AlPO4(001) slab (No. 4), 13.5 Å film by HSE06@PBE → electron affinity 2.85 eV